First-principles data

Crystal & Symmetry & Case & Method & Calculated band gap [eV] \\
\hline
Ga$_2$Sc$_2$Zr & - & thin film exposing the (101) face, about 12 Å thick, orientation given in the ordered crystal's axes, with indium in place of the outermost gallium & HSE06 & 0.00 \\
Co$_5$In$_2$Ni & Cm & - & HSE06 & 0.00 \\
CrNi$_5$ & P$\bar{6}$2m & (10$\bar{1}$0)-oriented surface, 7.4 Å thick film & HSE06 & 0.00 \\
Na2Cu2ZrS4 & C2/m & (010) surface, 7.4 Å film & HSE06 & 2.39 \\
C$_2$HfTa & P4/nmm & (110)-oriented surface, 4.5 Å thick film & SG4 & 0.00 \\
O$_3$Sr$_2$Zn & C2/c & (001)-oriented surface, 11.8 Å thick film & HSE12s & 3.73 \\
P$_2$RuSc$_6$ & P$\bar{6}$2m & (10$\bar{1}$0)-oriented surface, 6.2 Å thick film & HSEsol+SOC & 0.00 \\
Ge$_3$Ni$_2$Sc & I4/mmm & (101)-oriented surface, 7.7 Å thick film & r2SCAN & 0.00 \\
Cs₂NaScH₆ & - & thin film exposing the (110) face, roughly 9 Å in thickness, outermost H sites occupied by Br & HSEsol & 2.24 \\
In$_3$PtSn$_2$Y$_3$ & P$\bar{6}$2m & (10$\bar{1}$0)-oriented surface, 19.5 Å thick film & HSE12s & 0.00 \\
Cu$_2$P$_2$Sn & P$\bar{3}$m1 & (10$\bar{1}$1)-oriented surface, 5.9 Å thick film & HSE06 & 0.00 \\
Bi$_4$Sc$_5$Sn & I4/m & - & HSE06 & 0.00 \\